First-principles data

formula & space group & case & functional & remark & formation energy [eV] \\
\hline
BaInBO$_{3}$F$_{2}$ & P-62c & neutral boron vacancy, relative to the pure elements, supercell of 48 atoms & r²SCAN & doubtful: it includes the strain energy of another functional's geometry & 10.90 \\
Ni$_{4}$CuAl$_{5}$ & P4/m & neutral nickel vacancy, relative to the pure elements, supercell of 30 atoms & r²SCAN & - & 1.14 \\
normal spinel Zn$_{2}$SnO$_{4}$ & Fd-3m & neutral zinc-on-tin antisite defect, relative to the pure elements, supercell of 28 atoms & GGA-PBE & - & 3.05 \\
Si9C & R3m & neutral Si vacancy (site 8 of 9), 40-atom cell, C-rich & SevenNet-l3i5 (machine-learned potential) & - & 2.01 \\